Calculated properties

KEuPO4 (Pnma) | DFT (r2SCAN) | quadrupole coupling size (Eu): 236 MHz | highest NQR line (Eu): 63.6 MHz | field gradient Vzz (P): -0.45 ×10²¹ V/m² | field gradient's asymmetry (P): 0.54
SrMgAu2 (#62) | DFT (r2SCAN) | quadrupole coupling size (Mg): 3.79 MHz | highest NQR line (Mg): 1.08 MHz
Y5Ge2Bi (I4/mcm) | DFT (r2SCAN) | quadrupole coupling size (Bi): 22.4 MHz | highest NQR line (Bi): 3.74 MHz
CsCaTiCl6 (C2) | r2SCAN+U+rVV10 | quadrupole coupling size (Ca): 0.976 MHz | highest NQR line (Ca): 0.208 MHz | field gradient Vzz (Ti): 8.73 ×10²¹ V/m² | field gradient's asymmetry (Ti): 0.06 | quadrupole coupling size (Ti): 52.2 MHz | highest NQR line (Ti): 11.2 MHz
CrTiSe4 (#10) | r2SCAN+rVV10 | quadrupole coupling size (Ti): 14.2 MHz | highest NQR line (Ti): 3.03 MHz
K2SrInAs2 (#26) | r2SCAN+rVV10 | quadrupole coupling size (In): 75.8 MHz | highest NQR line (In): 11.8 MHz
Nb5B2S2 (#64) | DFT (r2SCAN) | quadrupole coupling size (S): 6.52 MHz | highest NQR line (S): 3.49 MHz
Ba4Sn3MoO12 (I4/mmm) | r2SCAN+U | quadrupole coupling size (Mo): 6.06 MHz | highest NQR line (Mo): 1.82 MHz